Simulation summary

At the r2SCAN+rVV10 level, the 197Au Mössbauer spectrum of AgAuH2F8 in C2/m shows an Au quadrupole splitting of 0.23 mm/s, a Vzz(Au) of 2.13 ×10²¹ V/m² and an Au-site field-gradient asymmetry parameter of 0.44.